First-principles data

crystal  space group  system  theory  remark  result
hexagonal TaWSSe3  P-6m2, #187  neutral Se vacancy defect (site 3 of 3), 36-atom cell  r2SCAN+rVV10  -  density of states within about 0.4 eV of the Fermi level 0.409 states/eV per atom
tetragonal Sr2IrRh4Sb3  P-4m2, #115  -  r2SCAN meta-GGA  -  density of states within about 0.4 eV of the Fermi level 0.670 states/eV per atom
trigonal V3Mo5N8  P-3m1, #164  N-site B (next to 3 Mo and 3 V), 1 in 16  r2SCAN+D3(BJ)-ATM  -  density of states within about 0.4 eV of the Fermi level 0.449 states/eV per atom
AlB2-type ScB2  -  -  DFT-LDA  -  density of states within about 0.4 eV of the Fermi level 0.294 states/eV per atom
orthorhombic TiAu2Zn2  Cmcm, #63  neutral Ti-on-Au antisite (next to 2 Au, 2 Ti and 8 Zn), 30-atom cell  DFT (PBEsol)  -  density of states within about 0.4 eV of the Fermi level 0.589 states/eV per atom
monoclinic Y8IrZn2  C2/m, #12  -  DFT (PBEsol)  -  density of states within about 0.4 eV of the Fermi level 0.890 states/eV per atom; shear modulus (Hill average) 21.35 GPa; Young's modulus (Hill average) 56.97 GPa; Poisson's ratio (Hill average) 0.334; longitudinal speed of sound in a polycrystal 3.742 km/s; transverse speed of sound in a polycrystal 1.867 km/s
orthorhombic Ti2VMo5N4  Pmm2, #25  -  SG4  -  density of states within about 0.4 eV of the Fermi level 0.565 states/eV per atom
UCo4B  P6/mmm  La substituting for U (18-fold site), 1 in 6  DFT-LDA  doubtful  density of states within about 0.4 eV of the Fermi level 1.247 states/eV per atom; spin polarisation near the Fermi level -24.12 %; net spin moment of the cell 5.019 μB; largest spin moment on one atom 0.915 μB